Computed values

ZrTaN in P4/nmm, (001) surface
functional: the study of adsorption in HSE06+D4 (starting from r2SCAN's structures)
adsorption energy E_ads of CO calculated using HSE06 with the D4 dispersion correction: -0.85 eV

CrP2O7 in P21, (001) face
functional: the study of adsorption in HSE06+D4 (starting from r2SCAN+rVV10's structures)
adsorption energy E_ads of CO calculated using HSE06 with the D4 dispersion correction: -0.97 eV

CdAg2Sc in Fm-3m, (110) face
functional: the study of adsorption in HSE06+D4 (starting from r2SCAN's structures)
adsorption energy E_ads of CO calculated using HSE06 with the D4 dispersion correction: -1.77 eV

TaTiLaO6 in Pna21, (210) face, slab: large
functional: the study of adsorption in HSE06+D4 (starting from r2SCAN's structures)
adsorption energy E_ads of CO calculated using HSE06 with the D4 dispersion correction: -0.69 eV